Calculated properties

Calculations on the reaction Zn(CF3COO)* + F* → Zn vacancy + ZnF(CF3COO)(g) at a top Zn atom (originally bonded to 5 F) on ZnF2(110) (1.65 nm² cell) with HSE06-D3(BJ)//r2SCAN+rVV10 (remark: not checked against measurements) yield an energy change on desorption of the etch product of 4.03 eV. Calculations on the reaction Mg(dmae)* + F* → Mg vacancy + MgF(dmae)(g) (dmae = 2-dimethylaminoethoxide) at a top Mg atom (originally bonded to 5 F) on MgF2(110) (1.58 nm² cell) with ωB97M-V//r2SCAN+rVV10 (remark: not checked against measurements) yield an energy change on desorption of the etch product of 6.40 eV.